r2SCAN, of the electrons alone, at long wavelengths predicts that RhVO4 [I41md, no. 109] has a refractive index of 3.949 and a birefringence of 0.242. r2SCAN, of the electrons alone, at long wavelengths predicts that MgIn2Se4 [P-42m, no. 111] has a refractive index of 2.439 and a birefringence of 0.079. PBEsol, of the electrons alone, at long wavelengths gives Li3GaF6 [R3, no. 146] a refractive index of 1.472 and a birefringence of 0.004. r2SCAN, of the electrons alone gives AgI [Fm-3m] a refractive index of 2.541 and a birefringence of 0.000. Measurements on AgI (iodyrite, P63mc) find a size of the birefringence of 0.01 (single crystal, at 589 nm). Measurements on AgI (phase not stated) find a refractive index of 2.267 (at 486 nm, interference). r2SCAN, of the electrons alone, at long wavelengths gives ZrSnO4 [Pnc2, no. 30] a refractive index of 2.103 and a birefringence of 0.073. r2SCAN, of the electrons alone, at long wavelengths predicts that LuAlF6 [R-3] has a refractive index of 1.407 and a birefringence of 0.003. r2SCAN, of the electrons alone, at long wavelengths gives CsZnF3 [P63/mmc, no. 194] a refractive index of 1.502 and a birefringence of 0.026. r2SCAN, of the electrons alone, at long wavelengths predicts that Zn2SiO4 [I-42m] has a refractive index of 1.742 and a birefringence of 0.011. When Zn2SiO4 (willemite, R-3) is measured, the refractive index is 1.69 (at 589 nm, single value) and the size of the birefringence is 0.03 (at 589 nm).